## Al₂GaAs₃ (space group I-4m2, #119), +2.4% biaxial strain in the (110) plane
HSE12 results
calculated smallest valence-to-conduction band gap at the same k-point: 2.205 eV